Compound, Space group, Case, Functional, Result, experiment
GaRbS2, "C2/c, no. 15", Zn dopant on a Ga site (Zn_Ga), "r²SCAN+rVV10, against HSE06's band edges", energy separation between the deepest defect level and the nearest band edge 1.28 eV; acceptor ionization energy 1.28 eV; classical energy barrier to non-radiative capture at the defect 0.83 eV, -
Ba4Na2O5, "P-3m1, no. 164", -, hybrid DFT (HSE06), calculated minimum direct band gap 3.64 eV, -
fluorite-type lead fluoride, -, -, hybrid DFT (HSE06), calculated minimum direct band gap 5.86 eV, band gap 5.0 eV (cubic)
monoclinic strontium cobalt tungstate, -, -, r²SCAN+U, magnetic moment per atom 0.00 μB per atom, -